Relaxed structures from a DFT study of interstitial Ni at the threading edge (a-type) dislocation in GaN (P63mc)

They can include metastable forms and reference structures, such as a clean host or a free molecule. Learned potentials proposed many of the starting structures, and made any amorphous part.

The defect in the dipole's cell (Ga340N340Ni), relaxed in r2SCAN with forces of up to 0.12 eV/Å left:
681
Lattice="27.1075 0 -0.0001 1.6682 27.6389 -0.0003 0 0 10.3674" pbc="T T T"
Ga 19.425 0.191 0.009
Ga 22.787 0.19 0.005
Ga 26.195 0.348 0.002
Ga 16.03 0.36 0.012
Ga 2.501 0.538 0.001
Ga 12.641 0.549 0.008
Ga 5.9 0.699 0.002
Ga 9.259 0.707 0.005
Ga 21.12 2.897 0.002
Ga 24.441 2.941 0
Ga 17.804 2.958 0.004
Ga 0.706 3.086 -0.001
Ga 14.445 3.117 0.003
Ga 4.125 3.285 0
Ga 11.041 3.321 0.001
Ga 7.587 3.47 0.002
Ga 19.739 16.809 0
Ga 16.775 17.059 0.001
Ga 13.776 17.254 0.003
Ga 10.728 17.38 0.001
Ga 21.315 19.485 0.003
Ga 18.433 19.796 0.02
Ga 15.413 19.988 0.01
Ga 12.327 20.116 0.006
Ga 9.202 20.174 0.001
Ga 20.585 22.471 0.034
Ga 17.314 22.652 0.036
Ga 14.07 22.81 0.01
Ga 7.603 22.912 -0.001
Ga 10.837 22.901 0.004
Ga 22.75 25.055 0.023
Ga 19.278 25.244 0.043
Ga 26.251 25.24 0
Ga 15.89 25.427 0.013
Ga 5.92 25.588 -0.001
Ga 9.238 25.64 0.003
Ga 12.547 25.582 0.006
N 21.159 8.387 1.947
N 24.293 8.406 1.945
N 18.034 8.456 1.948
N 27.407 8.521 1.943
N 14.946 8.606 1.947
N 3.338 8.738 1.936
N 11.934 8.821 1.935
N 6.166 9.147 1.891
N 9.12 9.204 1.884
N 19.648 11.207 1.938
N 22.71 11.167 1.935
N 25.764 11.25 1.933
N 16.62 11.361 1.941
N 1.661 11.46 1.933
N 13.629 11.566 1.938
N 4.592 11.776 1.921
N 10.695 11.84 1.921
N 7.636 11.929 1.916
N 21.191 13.947 1.923
N 24.222 13.97 1.92
N 18.192 14.111 1.935
N 27.209 14.182 1.926
N 15.211 14.326 1.94
N 3.065 14.462 1.928
N 12.233 14.541 1.935
N 6.102 14.631 1.929
N 9.184 14.655 1.931
N 22.714 16.66 1.902
N 19.744 16.837 1.929
N 25.671 16.882 1.909
N 16.782 17.086 1.942
N 1.524 17.174 1.927
N 4.561 17.349 1.934
N 13.783 17.274 1.943
N 7.645 17.42 1.938
N 10.733 17.393 1.941
N 24.106 19.544 1.876
N 21.332 19.571 1.865
N 27.011 19.877 1.917
N 2.956 20.057 1.933
N 12.326 20.123 1.95
N 6.069 20.155 1.941
N 9.203 20.177 1.946
N 20.541 22.476 1.907
N 24.891 22.456 1.927
N 28.206 22.681 1.939
N 4.36 22.828 1.948
N 19.43 0.163 1.978
N 22.781 0.154 1.975
N 16.031 0.332 1.977
N 26.193 0.312 1.965
N 2.499 0.503 1.964
N 12.642 0.52 1.973
N 5.898 0.677 1.971
N 9.258 0.687 1.974
N 17.806 2.935 1.969
N 21.12 2.877 1.966
N 24.438 2.913 1.964
N 0.706 3.053 1.963
N 14.444 3.091 1.968
N 4.124 3.251 1.968
N 11.04 3.289 1.971
N 7.586 3.46 1.983
N 19.511 5.634 1.959
N 22.762 5.617 1.957
N 16.247 5.728 1.961
N 26.035 5.681 1.958
N 2.254 5.835 1.961
N 12.933 5.899 1.964
N 5.672 6.106 1.974
N 9.52 6.174 1.973
N 18.427 19.833 1.952
N 15.408 20.001 1.95
N 17.315 22.635 1.986
N 14.068 22.8 1.964
N 7.604 22.902 1.953
N 10.837 22.892 1.958
N 22.764 24.998 1.999
N 19.272 25.221 2.005
N 26.253 25.205 1.964
N 2.56 25.411 1.958
N 15.887 25.401 1.975
N 5.919 25.566 1.96
N 9.236 25.622 1.965
N 12.546 25.563 1.969
Ga 22.666 18.463 2.522
Ga 19.837 18.692 2.548
Ga 19.453 2.018 2.597
Ga 22.78 2.011 2.595
Ga 16.089 2.169 2.6
Ga 26.154 2.151 2.593
Ga 2.453 2.339 2.596
Ga 12.702 2.36 2.6
Ga 5.885 2.532 2.6
Ga 9.287 2.545 2.601
Ga 21.132 4.722 2.593
Ga 17.858 4.78 2.594
Ga 24.41 4.757 2.592
Ga 0.625 4.887 2.592
Ga 14.547 4.926 2.594
Ga 4.016 5.082 2.598
Ga 11.163 5.127 2.598
Ga 7.574 5.321 2.636
Ga 19.575 7.476 2.593
Ga 22.733 7.458 2.591
Ga 25.889 7.52 2.591
Ga 16.437 7.568 2.594
Ga 1.905 7.657 2.593
Ga 13.345 7.72 2.594
Ga 4.936 7.869 2.594
Ga 10.347 7.928 2.592
Ga 21.168 10.221 2.589
Ga 24.261 10.241 2.588
Ga 18.09 10.295 2.592
Ga 15.056 10.449 2.592
Ga 27.33 10.358 2.588
Ga 3.233 10.576 2.586
Ga 12.064 10.659 2.588
Ga 6.151 10.942 2.587
Ga 9.148 10.986 2.585
Ga 19.65 13.035 2.586
Ga 22.712 12.99 2.581
Ga 25.77 13.076 2.581
Ga 16.64 13.2 2.589
Ga 1.665 13.296 2.582
Ga 13.655 13.409 2.589
Ga 4.627 13.588 2.586
Ga 10.682 13.647 2.59
Ga 7.649 13.726 2.588
Ga 21.184 15.758 2.574
Ga 24.245 15.78 2.571
Ga 18.196 15.946 2.582
Ga 27.232 16.011 2.575
Ga 15.226 16.169 2.59
Ga 3.091 16.288 2.583
Ga 6.12 16.447 2.588
Ga 12.228 16.366 2.592
Ga 9.183 16.471 2.59
Ga 25.652 18.692 2.563
Ga 16.868 18.93 2.594
Ga 1.484 19.007 2.578
Ga 13.835 19.108 2.595
Ga 4.538 19.176 2.585
Ga 7.642 19.246 2.589
Ga 10.751 19.221 2.592
Ga 18.947 21.637 2.555
Ga 26.665 21.681 2.562
Ga 15.647 21.824 2.591
Ga 2.777 21.878 2.577
Ga 6.003 21.984 2.585
Ga 9.218 22.008 2.59
Ga 12.428 21.953 2.593
Ga 20.938 24.176 2.599
Ga 24.575 24.278 2.587
Ga 17.529 24.46 2.598
Ga 28.02 24.501 2.583
Ga 14.178 24.633 2.596
Ga 4.278 24.658 2.586
Ga 7.59 24.737 2.59
Ga 10.877 24.729 2.594
Ga 22.764 26.885 2.6
Ga 19.357 27.048 2.605
Ga 26.191 27.047 2.591
Ga 2.503 27.242 2.591
Ga 15.962 27.236 2.601
Ga 5.899 27.407 2.592
Ga 12.586 27.406 2.598
Ga 9.247 27.468 2.595
Ga 7.66 8.44 2.716
Ga 23.64 21.199 2.67
N 24.41 4.774 4.55
N 19.578 7.474 4.54
N 22.732 7.459 4.539
N 25.883 7.519 4.536
N 16.448 7.561 4.539
N 1.89 7.65 4.531
N 13.369 7.705 4.533
N 4.908 7.846 4.523
N 10.388 7.898 4.52
N 7.668 8.148 4.511
N 21.167 10.211 4.531
N 24.265 10.231 4.529
N 18.085 10.279 4.533
N 27.338 10.342 4.528
N 15.051 10.428 4.533
N 3.246 10.556 4.525
N 12.059 10.638 4.527
N 6.17 10.896 4.505
N 9.137 10.946 4.501
N 19.641 13.015 4.524
N 22.716 12.975 4.519
N 25.787 13.059 4.519
N 16.625 13.176 4.53
N 1.686 13.274 4.522
N 13.64 13.385 4.531
N 4.647 13.562 4.518
N 10.669 13.624 4.521
N 7.653 13.704 4.516
N 21.181 15.731 4.506
N 24.263 15.759 4.501
N 18.177 15.915 4.522
N 27.251 15.991 4.512
N 15.214 16.145 4.534
N 3.108 16.267 4.521
N 12.217 16.347 4.532
N 6.129 16.432 4.525
N 9.181 16.456 4.528
N 22.708 18.416 4.455
N 19.791 18.629 4.499
N 25.652 18.681 4.488
N 16.866 18.906 4.539
N 1.487 18.99 4.521
N 13.833 19.092 4.542
N 4.542 19.166 4.529
N 7.643 19.239 4.535
N 10.751 19.212 4.539
N 23.503 21.286 4.533
N 26.655 21.689 4.522
N 2.777 21.884 4.536
N 6.004 21.989 4.542
N 9.22 22.012 4.546
N 28.02 24.527 4.549
N 4.278 24.68 4.549
N 19.453 2.036 4.564
N 22.783 2.033 4.56
N 16.093 2.19 4.563
N 26.156 2.184 4.555
N 2.455 2.374 4.558
N 12.703 2.388 4.564
N 5.888 2.556 4.569
N 9.286 2.566 4.571
N 21.133 4.734 4.552
N 17.861 4.792 4.553
N 0.621 4.912 4.55
N 14.556 4.942 4.554
N 4.014 5.111 4.56
N 11.17 5.15 4.562
N 7.581 5.331 4.594
N 18.916 21.621 4.564
N 15.651 21.821 4.556
N 12.432 21.955 4.551
N 20.965 24.212 4.605
N 24.588 24.308 4.558
N 17.53 24.482 4.572
N 14.18 24.65 4.562
N 10.878 24.743 4.556
N 7.591 24.754 4.552
N 22.768 26.903 4.576
N 19.366 27.07 4.574
N 26.196 27.084 4.557
N 2.505 27.278 4.554
N 15.963 27.263 4.567
N 5.902 27.434 4.558
N 12.585 27.429 4.564
N 9.248 27.489 4.561
Ga 24.078 19.551 5.119
Ga 24.9 22.465 5.132
Ga 19.431 0.187 5.197
Ga 22.786 0.182 5.186
Ga 16.032 0.355 5.197
Ga 26.197 0.351 5.184
Ga 2.503 0.539 5.184
Ga 12.642 0.548 5.192
Ga 5.901 0.7 5.186
Ga 9.26 0.707 5.188
Ga 21.12 2.896 5.186
Ga 24.44 2.938 5.183
Ga 17.806 2.955 5.188
Ga 0.707 3.086 5.183
Ga 14.447 3.115 5.187
Ga 4.126 3.286 5.183
Ga 11.042 3.321 5.185
Ga 7.588 3.47 5.186
Ga 19.513 5.643 5.182
Ga 22.761 5.628 5.181
Ga 16.253 5.736 5.18
Ga 26.031 5.695 5.178
Ga 2.249 5.85 5.174
Ga 12.942 5.907 5.174
Ga 5.675 6.13 5.171
Ga 9.517 6.206 5.169
Ga 18.036 8.448 5.182
Ga 21.159 8.383 5.181
Ga 24.292 8.402 5.18
Ga 27.404 8.512 5.18
Ga 14.953 8.59 5.183
Ga 3.334 8.719 5.18
Ga 11.947 8.798 5.18
Ga 6.204 9.091 5.162
Ga 9.098 9.149 5.157
Ga 19.643 11.193 5.181
Ga 22.711 11.156 5.178
Ga 25.773 11.236 5.178
Ga 16.612 11.34 5.182
Ga 1.674 11.439 5.176
Ga 13.622 11.543 5.18
Ga 4.617 11.747 5.173
Ga 10.68 11.812 5.175
Ga 7.641 11.904 5.173
Ga 21.187 13.929 5.176
Ga 24.232 13.953 5.173
Ga 18.18 14.086 5.18
Ga 27.227 14.162 5.171
Ga 15.198 14.302 5.181
Ga 3.087 14.438 5.174
Ga 12.219 14.519 5.182
Ga 6.114 14.614 5.177
Ga 9.181 14.639 5.179
Ga 22.718 16.638 5.158
Ga 19.732 16.794 5.17
Ga 25.683 16.868 5.162
Ga 16.775 17.06 5.184
Ga 1.539 17.152 5.171
Ga 4.571 17.335 5.178
Ga 13.776 17.254 5.187
Ga 7.648 17.41 5.181
Ga 10.729 17.38 5.185
Ga 18.448 19.798 5.188
Ga 27 19.862 5.162
Ga 2.954 20.048 5.175
Ga 15.418 19.984 5.194
Ga 12.33 20.115 5.189
Ga 6.069 20.152 5.181
Ga 9.205 20.174 5.185
Ga 17.315 22.648 5.19
Ga 28.207 22.692 5.163
Ga 4.362 22.841 5.177
Ga 14.076 22.808 5.19
Ga 7.607 22.912 5.182
Ga 10.841 22.9 5.186
Ga 22.775 25.025 5.205
Ga 19.269 25.239 5.206
Ga 26.26 25.247 5.184
Ga 2.564 25.444 5.181
Ga 15.889 25.425 5.197
Ga 5.923 25.589 5.183
Ga 9.239 25.64 5.186
Ga 12.548 25.581 5.19
Ga 21.323 19.317 5.315
Ga 20.454 22.512 5.371
N 24.137 19.498 7.032
N 26.196 0.316 7.148
N 2.501 0.505 7.148
N 21.119 2.875 7.15
N 24.438 2.913 7.147
N 0.707 3.055 7.147
N 19.511 5.634 7.142
N 22.762 5.617 7.141
N 16.248 5.727 7.145
N 26.035 5.681 7.141
N 2.255 5.835 7.145
N 12.934 5.898 7.148
N 21.159 8.387 7.13
N 24.293 8.406 7.128
N 18.034 8.457 7.132
N 27.407 8.521 7.127
N 14.947 8.606 7.13
N 3.338 8.738 7.12
N 11.935 8.821 7.118
N 6.166 9.147 7.075
N 9.121 9.204 7.068
N 19.648 11.209 7.121
N 22.709 11.168 7.118
N 25.763 11.251 7.117
N 16.621 11.361 7.125
N 1.661 11.458 7.117
N 13.629 11.566 7.122
N 4.593 11.775 7.105
N 10.695 11.84 7.105
N 7.637 11.929 7.1
N 21.192 13.95 7.107
N 24.221 13.972 7.104
N 18.194 14.113 7.119
N 27.211 14.177 7.109
N 15.212 14.325 7.123
N 3.065 14.461 7.112
N 12.234 14.541 7.119
N 6.103 14.63 7.112
N 9.185 14.655 7.115
N 22.712 16.672 7.076
N 19.749 16.843 7.101
N 25.679 16.87 7.094
N 16.783 17.081 7.125
N 1.527 17.172 7.111
N 4.563 17.349 7.117
N 13.785 17.274 7.127
N 7.646 17.42 7.121
N 10.733 17.393 7.125
N 21.337 19.609 7.148
N 18.42 19.817 7.117
N 27.024 19.88 7.103
N 15.407 20.001 7.135
N 2.964 20.058 7.117
N 12.325 20.123 7.133
N 6.072 20.155 7.125
N 9.204 20.177 7.13
N 25.009 22.494 7.09
N 17.294 22.642 7.143
N 28.239 22.69 7.121
N 4.371 22.83 7.131
N 14.062 22.803 7.145
N 7.607 22.903 7.137
N 10.836 22.893 7.141
N 26.264 25.217 7.15
N 2.566 25.416 7.141
N 5.922 25.568 7.144
N 9.237 25.623 7.148
N 19.431 0.155 7.165
N 22.783 0.154 7.156
N 16.035 0.323 7.16
N 12.642 0.519 7.156
N 5.899 0.678 7.154
N 9.258 0.688 7.157
N 17.807 2.932 7.152
N 14.446 3.087 7.152
N 4.125 3.252 7.152
N 11.041 3.289 7.155
N 7.586 3.46 7.167
N 5.672 6.107 7.157
N 9.521 6.173 7.157
N 22.773 24.988 7.176
N 19.281 25.197 7.167
N 15.888 25.401 7.159
N 12.546 25.563 7.152
N 20.557 22.4 7.268
Ga 22.71 18.455 7.75
Ga 25.678 18.676 7.748
Ga 23.829 21.197 7.75
Ga 19.453 2.015 7.783
Ga 22.78 2.012 7.778
Ga 16.091 2.164 7.784
Ga 26.155 2.153 7.777
Ga 2.454 2.341 7.78
Ga 12.702 2.36 7.784
Ga 5.886 2.533 7.784
Ga 9.287 2.546 7.785
Ga 21.131 4.721 7.777
Ga 17.858 4.778 7.778
Ga 24.41 4.757 7.775
Ga 0.625 4.888 7.776
Ga 14.548 4.925 7.778
Ga 4.017 5.083 7.782
Ga 11.164 5.127 7.782
Ga 7.574 5.321 7.82
Ga 19.575 7.476 7.777
Ga 22.732 7.458 7.775
Ga 25.889 7.52 7.775
Ga 16.438 7.568 7.778
Ga 1.905 7.657 7.776
Ga 13.346 7.72 7.778
Ga 4.937 7.869 7.778
Ga 10.347 7.927 7.776
Ga 21.168 10.221 7.773
Ga 24.26 10.241 7.772
Ga 18.09 10.295 7.776
Ga 15.056 10.449 7.776
Ga 27.329 10.358 7.772
Ga 3.233 10.575 7.77
Ga 12.065 10.658 7.771
Ga 6.152 10.942 7.77
Ga 9.148 10.986 7.769
Ga 19.652 13.036 7.771
Ga 22.712 12.99 7.766
Ga 25.77 13.077 7.765
Ga 16.641 13.201 7.773
Ga 1.666 13.293 7.766
Ga 13.655 13.408 7.772
Ga 4.628 13.587 7.77
Ga 10.682 13.647 7.773
Ga 7.65 13.725 7.771
Ga 21.188 15.761 7.76
Ga 24.242 15.78 7.757
Ga 18.2 15.946 7.771
Ga 27.238 16.003 7.76
Ga 15.225 16.166 7.775
Ga 3.093 16.287 7.767
Ga 6.121 16.446 7.771
Ga 12.228 16.366 7.776
Ga 9.184 16.471 7.774
Ga 19.802 18.671 7.77
Ga 16.857 18.92 7.781
Ga 1.495 19.005 7.762
Ga 13.831 19.107 7.78
Ga 4.543 19.175 7.769
Ga 7.643 19.246 7.773
Ga 10.751 19.221 7.776
Ga 18.813 21.604 7.802
Ga 26.722 21.689 7.758
Ga 15.627 21.826 7.781
Ga 2.795 21.88 7.763
Ga 6.009 21.984 7.769
Ga 9.219 22.008 7.774
Ga 12.424 21.953 7.777
Ga 20.948 24.23 7.83
Ga 24.595 24.284 7.776
Ga 17.522 24.461 7.791
Ga 28.029 24.507 7.766
Ga 14.175 24.634 7.782
Ga 4.281 24.66 7.77
Ga 7.591 24.738 7.774
Ga 10.877 24.729 7.778
Ga 22.771 26.886 7.784
Ga 19.358 27.037 7.791
Ga 26.196 27.054 7.777
Ga 2.505 27.246 7.775
Ga 15.961 27.236 7.786
Ga 5.9 27.408 7.776
Ga 12.585 27.406 7.782
Ga 9.248 27.468 7.779
Ga 7.66 8.44 7.9
Ni 21.629 21.312 8.582
N 23.463 21.24 9.618
N 19.451 2.042 9.747
N 22.785 2.039 9.743
N 16.09 2.196 9.745
N 26.156 2.183 9.739
N 2.454 2.373 9.742
N 12.701 2.389 9.748
N 21.133 4.736 9.735
N 17.86 4.794 9.737
N 24.411 4.776 9.733
N 0.621 4.911 9.734
N 14.555 4.944 9.737
N 4.013 5.111 9.744
N 11.169 5.15 9.745
N 19.578 7.474 9.724
N 22.732 7.459 9.722
N 25.884 7.52 9.72
N 16.447 7.561 9.722
N 1.89 7.65 9.715
N 13.369 7.706 9.716
N 4.908 7.846 9.707
N 10.388 7.898 9.703
N 7.668 8.148 9.694
N 21.167 10.211 9.715
N 24.265 10.231 9.713
N 18.085 10.279 9.717
N 27.338 10.343 9.711
N 15.051 10.428 9.717
N 3.245 10.557 9.709
N 12.059 10.638 9.71
N 6.17 10.897 9.689
N 9.137 10.946 9.685
N 19.64 13.013 9.707
N 22.715 12.974 9.703
N 25.786 13.059 9.702
N 16.626 13.176 9.714
N 1.685 13.275 9.706
N 13.64 13.384 9.715
N 4.646 13.563 9.702
N 10.669 13.624 9.705
N 7.653 13.704 9.699
N 21.175 15.729 9.689
N 24.254 15.757 9.685
N 18.182 15.916 9.708
N 27.247 15.992 9.697
N 15.212 16.143 9.718
N 3.105 16.269 9.705
N 12.217 16.347 9.716
N 6.127 16.432 9.708
N 9.18 16.456 9.712
N 22.705 18.396 9.652
N 19.765 18.617 9.686
N 25.641 18.683 9.677
N 16.852 18.9 9.723
N 1.48 18.992 9.704
N 13.828 19.093 9.726
N 4.538 19.167 9.714
N 7.64 19.239 9.719
N 10.748 19.212 9.723
N 18.832 21.609 9.748
N 26.609 21.689 9.719
N 15.638 21.828 9.743
N 2.762 21.883 9.723
N 5.998 21.989 9.726
N 9.216 22.012 9.73
N 12.426 21.956 9.735
N 24.566 24.303 9.745
N 28.013 24.523 9.732
N 4.275 24.678 9.733
N 10.876 24.744 9.74
N 14.177 24.652 9.746
N 7.59 24.753 9.736
N 26.194 27.081 9.743
N 2.504 27.276 9.738
N 5.901 27.433 9.742
N 12.583 27.43 9.748
N 9.247 27.489 9.745
N 5.887 2.556 9.753
N 9.285 2.567 9.755
N 7.58 5.331 9.777
N 20.951 24.334 9.778
N 17.529 24.487 9.759
N 22.775 26.926 9.758
N 19.353 27.081 9.756
N 15.96 27.267 9.75
Ga 6.204 9.091 10.345
Ga 9.098 9.15 10.341
Ga 25.675 16.865 10.346
Ga 24.058 19.528 10.326
Ga 26.989 19.861 10.349
Ga 24.827 22.46 10.335
Ga 19.513 5.643 10.366
Ga 22.761 5.628 10.364
Ga 16.252 5.737 10.364
Ga 26.032 5.696 10.362
Ga 2.249 5.85 10.358
Ga 12.941 5.908 10.358
Ga 5.675 6.13 10.355
Ga 9.516 6.206 10.352
Ga 18.035 8.448 10.366
Ga 21.158 8.382 10.365
Ga 24.292 8.402 10.363
Ga 27.404 8.512 10.364
Ga 14.953 8.59 10.366
Ga 3.333 8.719 10.364
Ga 11.946 8.799 10.363
Ga 19.643 11.193 10.365
Ga 22.711 11.156 10.362
Ga 25.772 11.237 10.361
Ga 16.612 11.341 10.365
Ga 1.673 11.44 10.36
Ga 13.622 11.543 10.364
Ga 4.616 11.747 10.357
Ga 10.68 11.812 10.359
Ga 7.641 11.905 10.356
Ga 21.185 13.929 10.359
Ga 24.23 13.954 10.356
Ga 18.181 14.089 10.363
Ga 27.226 14.162 10.356
Ga 15.198 14.301 10.365
Ga 3.086 14.439 10.358
Ga 12.219 14.519 10.365
Ga 6.113 14.614 10.361
Ga 9.181 14.639 10.363
Ga 22.705 16.641 10.354
Ga 1.536 17.153 10.355
Ga 4.57 17.335 10.362
Ga 7.647 17.41 10.365
Ga 2.948 20.048 10.36
Ga 6.066 20.152 10.365
Ga 28.184 22.69 10.354
Ga 4.354 22.84 10.362
Ga 2.559 25.441 10.365
